Q: What does vdW-DF-C09 give for Al substituting for Cr in BaCrS2 (P4/nmm) (1 in 8) (remark: doubtful: it includes the strain energy of another functional's geometry)?
A: The substitution energy is -0.88 eV.